native oxide of Co metal (wurtzite CoO(0001) model, 5.7 bridging OH groups per nm²), reaction Ru(tmm)(CO)3 → Ru(tmm)(CO)2* + CO (Ru(tmm)(CO)3 = tricarbonyl(trimethylenemethane)ruthenium) at a full inhibitor layer of aniline (bound by aniline + OH* → C6H6N* + H2O; 3.6 per nm²), 1.40 nm² supercell, gas pressure 10 Pa
functional: transition-state theory on optB88-vdW//r²SCAN+rVV10
remark: not checked against measurements; from a constrained structure, not a true saddle; this method nearly closes the oxide's gap; with estimated vibrations
log10 k_fwd (k_fwd in s⁻¹, adsorbed reactant) at 250 °C: -8.5

amorphous HfO2 with 6.7 OH per nm², reaction O-[C4H12NSi]* + Hf(OiPr)4 → O-Hf(OiPr)3* + [C4H12NSi]OiPr (Hf(OiPr)4 = tetraisopropoxohafnium) at a full inhibitor layer of bis(dimethylamino)dimethylsilane (bound by SiMe2(NMe2)2 + H* → SiC4H12N* + C2H7N; 1.7 per nm²), less one molecule per cell,, 1.19 nm² cell, gas at 10 Pa
functional: transition-state theory on optB88-vdW//r²SCAN+rVV10
remark: not checked against measurements; crowded by its periodic images; one patch of a glass that a learned potential made; with estimated vibrations
log10 k_fwd (k_fwd in s⁻¹, adsorbed reactant) at 250 °C: -2.6

chlorine-passivated Si0.5Ge0.5(100)-(2×1) surface with a single Cl on every dimer atom, reaction SiH3Cl → SiH3* + Cl* (opening one of the surface's Si-Ge bonds), 1.22 nm² supercell, gas pressure 10 Pa
functional: transition-state theory on rev-vdW-DF2//r²SCAN+rVV10
remark: this method missed its lab check on sticking probabilities; a lower path may exist; one random arrangement of the alloy; with estimated vibrations
log10 k_fwd (k_fwd in s⁻¹, adsorbed reactant) at 250 °C: -10.5

clean Ru(0001), reaction Ru(tmm)(CO)3 → Ru(tmm)(CO)2* + CO* (Ru(tmm)(CO)3 = tricarbonyl(trimethylenemethane)ruthenium) at a full inhibitor layer of butanoic acid (bound by nPrCOOH → C4H7O2* + ½ H2; 6.3 per nm²), 1.57 nm² supercell, gas pressure 10 Pa
functional: transition-state theory on optB88-vdW//r²SCAN+rVV10
remark: not checked against measurements; a surface atom is drawn up, over an unknown barrier; from a constrained structure, not a true saddle; the inhibitors move aside, over an unknown barrier; the top may be a constrained point on the way into the layer; with estimated vibrations
log10 k_fwd (k_fwd in s⁻¹, adsorbed reactant) at 250 °C: -51.2

clean W(110), reaction [C8H17O3P]H* + HfCl4 → [C8H17O3P]HfCl3* + HCl at a full inhibitor layer of octylphosphonic acid (bound by OctPO3H2 → PC8H18O3* + ½ H2; 5.4 per nm²), less one molecule per cell,, 1.48 nm² supercell, gas pressure 10 Pa
functional: transition-state theory on rev-vdW-DF2//r²SCAN+rVV10
remark: not checked against measurements; from a constrained structure, not a true saddle; the reference layer relaxed to a lower form; the top may be a constrained point on the way into the layer; with estimated vibrations
log10 k_fwd (k_fwd in s⁻¹, adsorbed reactant) at 250 °C: -19.3

clean Cu(111), reaction Ru(EtCp)2 → Ru(EtCp)* + EtCp* (Ru(EtCp)2 = bis(ethylcyclopentadienyl)ruthenium) at a full inhibitor layer of butanoic acid (bound by nPrCOOH → C4H7O2* + ½ H2; 6.1 per nm²), 1.48 nm² supercell, gas pressure 10 Pa
functional: transition-state theory on rev-vdW-DF2//r²SCAN+rVV10
remark: not checked against measurements; a surface atom is drawn up, over an unknown barrier; from a constrained structure, not a true saddle; the inhibitors move aside, over an unknown barrier; with estimated vibrations
log10 k_fwd (k_fwd in s⁻¹, adsorbed reactant) at 250 °C: -25.1

disordered RuO2 layer on Ru(0001), with 3.8 OH per nm² (a model of ruthenium's native oxide), carrying the product of O-H* + Ru(tmm)(CO)3 → O-Ru(CO)3(tmm·H)*, reaction Ru(CO)3(tmm·H)* + H2 → RuH(CO)3(tmm·H)* + H* (with that H on an atom that held the fragment), 1.57 nm² supercell, gas pressure 10 Pa
functional: transition-state theory on rev-vdW-DF2//r²SCAN+rVV10
remark: not checked against measurements; its electronic state is in doubt; one patch of a glass that a learned potential made; the reference surface relaxed to a lower form; with estimated vibrations
log10 k_fwd (k_fwd in s⁻¹, adsorbed reactant) at 250 °C: -1.8

clean TiN(100) surface, reaction [C4H7O2]* + Ru(tmm)(CO)3 → [C4H7O2]Ru(tmm)(CO)2* + CO (Ru(tmm)(CO)3 = tricarbonyl(trimethylenemethane)ruthenium) at a full inhibitor layer of butanoic acid (bound by nPrCOOH → C4H7O2* + ½ H2; 5.6 per nm²), less one molecule per cell,, 1.78 nm² supercell, gas pressure 10 Pa
functional: transition-state theory on rev-vdW-DF2//r²SCAN+rVV10
remark: not checked against measurements; from a constrained structure, not a true saddle; its electronic state is in doubt; with estimated vibrations
log10 k_fwd (k_fwd in s⁻¹, adsorbed reactant) at 250 °C: -34.0

model native oxide of Mo: a-MoO3, 4.1 OH nm⁻², reaction O-H* + Ru(EtCp)2 → O-Ru(EtCp)* + EtCpH (Ru(EtCp)2 = bis(ethylcyclopentadienyl)ruthenium) at a full inhibitor layer of 3-hexyne (bound by hexyne + H* → C6H11*; 2.7 per nm²), 1.46 nm² supercell, gas pressure 10 Pa
functional: transition-state theory on rev-vdW-DF2//r²SCAN+rVV10
remark: not checked against measurements; a higher saddle may lie on the way; a lower path may exist; from a constrained structure, not a true saddle; one patch of a glass that a learned potential made; with estimated vibrations
log10 k_fwd (k_fwd in s⁻¹, adsorbed reactant) at 250 °C: -11.8

amorphous WO3 with 4.1 OH/nm² (model of the native oxide on W), reaction Mo(MeCp)(CO)2(NO) → Mo(MeCp)(CO)(NO)* + CO (Mo(MeCp)(CO)2(NO) = dicarbonyl(methylcyclopentadienyl)(nitrosyl)molybdenum), 1.46 nm² supercell, gas pressure 10 Pa
functional: transition-state theory on optB88-vdW//r²SCAN+rVV10
remark: r2SCAN+rVV10 missed its lab check on sticking probabilities; a lower path may exist; one patch of a glass that a learned potential made; with estimated vibrations
log10 k_fwd (k_fwd in s⁻¹, adsorbed reactant) at 250 °C: 0.7

pristine cubic TaN(100), distorted, reaction hexyne → C6H9* + H* (by C-H scission, with the H going to the surface's N; hexyne = 3-hexyne), 1.54 nm² supercell, gas pressure 10 Pa
functional: transition-state theory on optB88-vdW//r²SCAN+rVV10
remark: r2SCAN+rVV10 missed its lab check on sticking probabilities; a structure isn't fully relaxed; its electronic state is in doubt; the ideal slab's distortion is peculiar to this cell; with estimated vibrations
log10 k_fwd (k_fwd in s⁻¹, adsorbed reactant) at 250 °C: -1.7

Si(100)-(2×1) surface with one NH2 and one H per dimer and all NH2 groups aligned on one side of the row, reaction N-H* + Ru(dmbd)(CO)3 → N-Ru(CO)3(dmbd·H)* (Ru(dmbd)(CO)3 = tricarbonyl(2,3-dimethylbutadiene)ruthenium), 1.18 nm² supercell, gas pressure 10 Pa
functional: transition-state theory on HSE06-D3(BJ)//r²SCAN+rVV10
remark: r2SCAN+rVV10 missed its lab check on sticking probabilities; a lower path may exist; with estimated vibrations
log10 k_fwd (k_fwd in s⁻¹, adsorbed reactant) at 250 °C: -3.0

NiSi(010) (bare, space group Pnma, shortest axis b), reaction HfCp(NMe2)3 → Hf(C5H5)(NMe2)2* + NMe2* (with further changes of bonds; HfCp(NMe2)3 = (cyclopentadienyl)tris(dimethylamido)hafnium), 1.13 nm² supercell, gas pressure 10 Pa
functional: transition-state theory on rev-vdW-DF2//r²SCAN+rVV10
remark: this method missed its lab check on sticking probabilities; crowded by its periodic images; the slab has a lower form
log10 k_fwd (k_fwd in s⁻¹, adsorbed reactant) at 250 °C: 9.7

bare CoSi2(111), ending in a Si-Co-Si trilayer, reaction Hf(NMe2)4 → Hf(NMe2)3* + NMe2* (Hf(NMe2)4 = tetrakis(dimethylamido)hafnium) at a full inhibitor layer of butanethiol (bound by BuSH → C4H9S* + H*; 3.6 per nm²), 1.10 nm² cell, gas at 10 Pa
functional: transition-state theory on rev-vdW-DF2//r²SCAN+rVV10
remark: not checked against measurements; a surface atom is drawn up, over an unknown barrier; from a constrained structure, not a true saddle; with estimated vibrations
log10 k_fwd (k_fwd in s⁻¹, adsorbed reactant) at 250 °C: -44.5

bare Co(0001), reaction [C2H3O2]* + CoCp2 → C5H5* + [C2H3O2]Co(C5H5)* (CoCp2 = bis(cyclopentadienyl)cobalt) at a full inhibitor layer of acetic acid (bound by AcOH → C2H3O2* + ½ H2; 6.8 per nm²), 1.47 nm² cell, gas at 10 Pa
functional: transition-state theory on optB88-vdW//r²SCAN+rVV10
remark: not checked against measurements; a structure isn't fully relaxed; from a constrained structure, not a true saddle; its electronic state is in doubt; with estimated vibrations
log10 k_fwd (k_fwd in s⁻¹, adsorbed reactant) at 250 °C: -24.4

hydroxylated monoclinic ZrO2(-111), with 4.5 bridging OH per nm², carrying the product of Ru(chd)(CO)3 → Ru(chd)(CO)2* + CO, reaction Ru(chd)(CO)2* + H2 → Ru(chd)(CO)(H2)* + CO, 1.33 nm² supercell, gas pressure 10 Pa
functional: transition-state theory on HSE06-D3(BJ)//r²SCAN+rVV10
remark: not checked against measurements
log10 k_fwd (k_fwd in s⁻¹, adsorbed reactant) at 250 °C: -0.8

O-Ru(dmpd)*-decorated amorphous TiO2 (4.1 OH per nm²), made by O-H* + Ru(dmpd)2 → O-Ru(dmpd)* + Hdmpd, reaction Ru(dmpd)* + H2 → RuH* + Hdmpd, 1.46 nm² supercell, gas pressure 10 Pa
functional: transition-state theory on rev-vdW-DF2//r²SCAN+rVV10
remark: not checked against measurements; one patch of a glass that a learned potential made; the precursor's own reaction is doubtful; with estimated vibrations
log10 k_fwd (k_fwd in s⁻¹, adsorbed reactant) at 250 °C: 10.4

a-SiO2 with an OH site density of 4.1 sites/nm², reaction Ru(PhEt)(Et-chd) → Ru(PhEt)* + Et-chd (Ru(PhEt)(Et-chd) = (1-ethyl-1,4-cyclohexadiene)(ethylbenzene)ruthenium) at a full inhibitor layer of trimethoxy(propyl)silane (bound by Si(nPr)(OMe)3 + H* → SiC5H13O2* + CH4O; 2.8 per nm²), 1.45 nm² supercell, gas pressure 10 Pa
functional: transition-state theory on optB88-vdW//r²SCAN+rVV10
remark: not checked against measurements; from a constrained structure, not a true saddle; one patch of a glass that a learned potential made; the slab has a lower form; with estimated vibrations
log10 k_fwd (k_fwd in s⁻¹, adsorbed reactant) at 250 °C: -44.2

clean Mo(110), reaction Al(iBu)3 → Al(iBu)2* + iBu* (Al(iBu)3 = triisobutylaluminium) at a full inhibitor layer of aniline (bound by aniline → C6H6N* + ½ H2; 2.6 per nm²), 1.54 nm² supercell, gas pressure 10 Pa
functional: transition-state theory on optB88-vdW//r²SCAN+rVV10
remark: not checked against measurements; from a constrained structure, not a true saddle; with estimated vibrations
log10 k_fwd (k_fwd in s⁻¹, adsorbed reactant) at 250 °C: -26.0

a-Al2O3 with an OH site density of 7.2 sites/nm², reaction O-[C4H12NSi]* + MoCl5 → O-MoCl4* + [C4H12NSi]Cl at a full inhibitor layer of bis(dimethylamino)dimethylsilane (bound by SiMe2(NMe2)2 + H* → SiC4H12N* + C2H7N; 1.8 per nm²), 1.11 nm² supercell, gas pressure 10 Pa
functional: transition-state theory on optB88-vdW//r²SCAN+rVV10
remark: not checked against measurements; an unconfirmed saddle; one patch of a glass that a learned potential made; other bonds change too; the slab has a lower form; with estimated vibrations
log10 k_fwd (k_fwd in s⁻¹, adsorbed reactant) at 400 °C: 3.8

clean Pt(111), reaction MoO2Cl2 → MoO2Cl* + Cl* at a full inhibitor layer of butanethiol (bound by BuSH → C4H9S* + ½ H2; 5.4 per nm²), 1.67 nm² supercell, gas pressure 10 Pa
functional: transition-state theory on optB88-vdW//r²SCAN+rVV10
remark: not checked against measurements; from a constrained structure, not a true saddle; the top may be a constrained point on the way into the layer; the top of the way in, as none of the reaction's own was located; with estimated vibrations
log10 k_fwd (k_fwd in s⁻¹, adsorbed reactant) at 400 °C: -0.4

a-Si3N4 with an areal density of 4.3 per nm² for NH2 and 4.3 per nm² for NH, reaction N-H* + Ru(tmm)(CO)3 → N-Ru(CO)3(tmm·H)* (Ru(tmm)(CO)3 = tricarbonyl(trimethylenemethane)ruthenium) at a full inhibitor layer of octylphosphonic acid (bound by OctPO3H2 + NH2* → PC8H18O3* + NH3; 4.3 per nm²), less one molecule per cell,, 1.16 nm² supercell, gas pressure 10 Pa
functional: transition-state theory on ωB97M-V//r²SCAN+rVV10
remark: not checked against measurements; a lower path may exist; energies may be too low, as the slab itself rearranged; from a constrained structure, not a true saddle; its edge-sharing tetrahedra may be unusually reactive; one patch of a glass that a learned potential made; the reference layer relaxed to a lower form; the slab has a lower form; with estimated vibrations
log10 k_fwd (k_fwd in s⁻¹, adsorbed reactant) at 250 °C: -44.4

clean NiAl(110) surface, reaction Ru(EtCp)2 → Ru(EtCp)* + EtCp* (Ru(EtCp)2 = bis(ethylcyclopentadienyl)ruthenium), 0.92 nm² supercell, gas pressure 10 Pa
functional: transition-state theory on rev-vdW-DF2//r²SCAN+rVV10
remark: this method missed its lab check on sticking probabilities; a lower path may exist; crowded by its periodic images; with estimated vibrations
log10 k_fwd (k_fwd in s⁻¹, adsorbed reactant) at 250 °C: -4.9